DFT results

According to DFT (r2SCAN), CaB$_2$S$_4$ (space group Cccm, #66) (at 300 K) has a lattice thermal conductivity (a) of 18 W/(m K), a lattice thermal conductivity (b) of 4.5 W/(m K) and a lattice thermal conductivity (c) of 4.1 W/(m K).
At the r2SCAN+rVV10 level, ordered Ba$_{0.8}$Sr$_{0.2}$Te (space group R$\bar{3}$m, #166) (at 600 K) shows a frequency below which heat is carried in 100 nm grains (50%) of 53 cm-1 and a frequency below which heat is carried in 100 nm grains (90%) of 87 cm-1.
At the DFT (r2SCAN) level, Ca4CuP3 (space group P63/mmc) shows a strongest infrared line of 321 cm-1, a strongest infrared line's intensity of 1458 km/mol, a total infrared intensity of 3896 km/mol and a highest polar longitudinal frequency of 363 cm-1.
At the r2SCAN+U level, MgFe2PdO6 (space group R3) shows a rms displacement at 298 K (Mg, c) of 0.073 Å, a rms displacement at 298 K (Mg, perpendicular to c) of 0.068 Å, a rms displacement at 298 K (Fe, c) of 0.065 Å, a rms displacement at 298 K (Fe, perpendicular to c) of 0.062 Å, a rms displacement at 298 K (Pd, c) of 0.051 Å and a rms displacement at 298 K (Pd, perpendicular to c) of 0.049 Å.